formula & space group & system & theory & remark & result \\
\hline
L12 Ni$_{3}$Fe & Pm$\bar{3}$m & $\mathrm{H_{i}}^{0}$ center, cell size N$_{atoms}$ = 32 & DFT-PBE & doubtful & total magnetization of the cell 38.29 μB \\
nickel tin bromide NiSnBr$_{6}$ & R3 & sheet, 1-layer-thick film & DFT-PBEsol & - & largest on-site spin moment 1.341 μB \\
ordered InTe$_{0.5}$Se$_{0.5}$ & P3m1 & sheet, 2 layers thick & r2SCAN+D3(BJ) & - & cleaving energy 0.25 J/m^2 \\
tantalum niobium nitride Ta$_{2}$NbN$_{3}$ & P$\bar{6}$ & $\mathrm{V_{Ta}}^{0}$ center (3-fold site), cell size N$_{atoms}$ = 36 & DFT-PBE & - & mean radial displacement of the defect's first coordination shell (positive outward) 0.041 angstrom; displacement d$_{max}$ of the most displaced host atom 0.042 angstrom \\